| compound | symmetry | case | method | remark | result | experimental value |
|---|---|---|---|---|---|---|
| rhombohedral Al3BN4 | R3m, rhombohedral | - | DFT (r2SCAN) | - | formation energy -1.29 eV per atom | - |
| WC-type VN | P-6m2 | - | DFT (r2SCAN) | - | density of states within about 0.4 eV of the Fermi level 0.197 states/eV per atom; shear modulus (Hill average) 277.2 GPa; Young's modulus (Hill average) 660.3 GPa; elastic constant C11 667.5 GPa; elastic constant C12 199.8 GPa; elastic constant C13 134.2 GPa | VN (Fm-3m): shear modulus = 159 GPa (isotropic average); VN (NaCl type, Fm-3m): Young's modulus = 357 GPa |
| tetragonal Sc3ZrSb2 | P-4m2, tetragonal | - | DFT (r2SCAN) | - | resistivity times mean free path, ρλ (along c) 55.15 10⁻¹⁶ Ω m² | - |
| tetragonal SrCo2In2 | I4/mmm, tetragonal | - | PET-OMat-S (machine-learned potential) | without LO-TO splitting | highest zone-center phonon 265 cm⁻¹ | - |
| tetragonal YScRuAg | P4mm, tetragonal | - | DFT (PBEsol) | - | resistivity times mean free path, ρλ (mean over directions) 12.46 10⁻¹⁶ Ω m²; resistivity times mean free path, ρλ (in the basal plane) 15.50 10⁻¹⁶ Ω m²; resistivity times mean free path, ρλ (along c) 8.947 10⁻¹⁶ Ω m²; Poisson's ratio (Hill average) 0.322; longitudinal speed of sound in a polycrystal 4.594 km/s; transverse speed of sound in a polycrystal 2.352 km/s | - |
| InGa6N4Sb3 | Cm | - | MACE-MPA-0 (machine-learned potential) | - | formation energy -0.02 eV per atom | - |
| tetragonal HgPbS2 | P-4m2, tetragonal | at 1.5 GPa | rVV10 | - | calculated band gap 0.34 eV | - |
| trigonal BaRhSbO6 | P312, trigonal | - | optPBE-vdW | - | lowest optical phonon at the zone centre (negative if imaginary) 89.05 cm⁻¹ | - |
| trigonal TiMoSSe3 | P3m1, trigonal | - | rVV10 | - | elastic constant C33 50.18 GPa; elastic constant C44 7.74 GPa; Poisson's ratio (Hill average) 0.291 | - |
| SnSi4C5 | R3m | - | DFT (LDA) | doubtful: it includes the strain energy of another functional's geometry | formation energy 0.08 eV per atom | - |
| CaLaAuCu | P3m1 | - | DFT (PBEsol) | - | resistivity times mean free path, ρλ (mean over directions) 16.08 10⁻¹⁶ Ω m²; resistivity times mean free path, ρλ (in the basal plane) 14.95 10⁻¹⁶ Ω m²; resistivity times mean free path, ρλ (along c) 18.94 10⁻¹⁶ Ω m²; Poisson's ratio (Hill average) 0.332; longitudinal speed of sound in a polycrystal 3.502 km/s; transverse speed of sound in a polycrystal 1.758 km/s | - |
| tetragonal Mg3ZrRh4 | P4/mmm, tetragonal | - | MACE-MPA-0 (machine-learned potential) | - | lowest optical phonon at the zone centre (negative if imaginary) 114.1 cm⁻¹ | - |
| trigonal HfSnS4 | P3m1, trigonal | +3% uniaxial strain along [1-100] | HSE06+D3 | - | lowest optical phonon at the zone centre (negative if imaginary) 17.19 cm⁻¹ | - |
| rhombohedral Zr2VW | R-3m, rhombohedral | - | rev-vdW-DF2 | - | magnetic moment 0.00 μB per atom | - |
| tetragonal TaMoRu3Co3 | P4mm, tetragonal | - | DFT (PBEsol) | - | lowest optical phonon at the zone centre (negative if imaginary) 127.6 cm⁻¹; resistivity from phonons at 300 K (in the basal plane) 14.03 μΩ cm; resistivity from phonons at 300 K (along c) 23.27 μΩ cm; electron-phonon coupling constant λ 0.333; electrons' mean free path at 300 K 6.552 nm | - |
| rhombohedral SrCaBiBr | R3m, rhombohedral | - | DFT (PBEsol) | - | volume 34.1 Å³ per atom | - |
| orthorhombic In2Al2AsSb3 | Pmm2, orthorhombic | on the lattice of In2Ga2AsSb3 | hybrid DFT (HSE06) | - | calculated smallest direct gap 0.988 eV | - |
| orthorhombic Pd2Cd5Au | Cmmm, orthorhombic | - | DFT (r2SCAN) | - | formation energy -0.28 eV per atom | - |
| trigonal Ta2Nb4C3N3 | P3m1, trigonal | - | DFT (r2SCAN) | - | formation energy -0.96 eV per atom | - |
| tetragonal Hg3Zn4S7 | I-4m2, tetragonal | - | DFT (PBEsol) | without LO-TO splitting | highest zone-center phonon 311 cm⁻¹ | - |
| trigonal Sr3Li2Mg2P4 | P-3m1, trigonal | - | r2SCAN+SOC | - | formation energy -1.16 eV per atom | - |
| rhombohedral LaInSe2 | R3m, rhombohedral | - | PET-OMat-S (machine-learned potential) | - | formation energy -1.35 eV per atom | - |
| orthorhombic LaTaN2O | Pmc2_1, orthorhombic | - | r2SCAN+rVV10 | - | electron effective mass 0.47 electron masses | - |
| trigonal KGeP | P3m1, trigonal | - | WC | - | calculated band gap 0.70 eV | - |
| tetragonal YCu3P | I4mm, tetragonal | - | PET-OMAD-S (machine-learned potential) | - | shear modulus (Hill average) 53.39 GPa; Young's modulus (Hill average) 139.0 GPa; elastic constant C11 178.6 GPa; elastic constant C12 82.20 GPa; elastic constant C13 88.00 GPa; elastic constant C33 177.1 GPa | - |
| LaCoPoO6 | P312 | +3% biaxial strain in the (0001) plane | DFT (PBEsol) | - | calculated smallest direct gap 0.761 eV | - |
| orthorhombic MgCd2Zn2S5 | Imm2, orthorhombic | - | PET-OMat-S (machine-learned potential) | without LO-TO splitting | highest zone-center phonon 373 cm⁻¹ | - |
| rhombohedral Hg3S2Te | R3m, rhombohedral | - | DFT (PBEsol) | - | volume 28.2 Å³ per atom | - |
| SiSn | R-3m | -1% uniaxial strain along [0001] | GFN1-xTB (tight binding) | - | energy relative to the unstrained cell 0.690 meV/atom; uniaxial stress, positive in tension -0.890 GPa | - |
| TaV2C2 | Immm | - | RPA@r2SCAN | - | formation energy -0.58 eV per atom | - |
| cubic Mn7Pd | Im-3m, cubic | - | HSEsol | - | magnetic moment 3.75 μB per atom | - |
| hexagonal ScAgO2 | P6_3/mmc, hexagonal | - | DFT (PBEsol) | - | calculated smallest direct gap 2.705 eV | - |